DFT results

a free-standing (111) film of 5 cation layers cut from monoclinic (P21/c) HfO2, with 1 NH3 taken up on each face per 49 Å² cell / one-shot HSE06 on r2SCAN+rVV10 orbitals and geometries (remark: not checked against measurements; sensitive to the arrangement of H; the k-mesh can miss a band edge) / average ionization potential of the two surfaces: 6.80 eV / χ (mean of both faces): 0.94 eV / calculated VBM–CBM gap (counting any surface states): 5.86 eV